Calculated properties

1. a-InGaZnO4, O atom (neighbours Ga at 1.86 Å (which has 4 O), Zn at 1.99 Å (4 O), In at 2.14 Å (6 O); 2.71 Å from the defect) at an O vacancy (charge 0; the missing O was bonded to 3 In and 1 Zn; nearest metals In at 1.5 Å, In at 2.0 Å, In at 2.4 Å, Zn at 2.5 Å and Zn at 3.1 Å): r2SCAN (remark: not checked against measurements; a learned potential made the glass; with the core hole its sign may differ) initial-state ΔBE(O 1s) vs. the O mean in the defect-free film 0.35 eV, O 1s BE shift (initial state only, same atom, defective minus pristine) 0.31 eV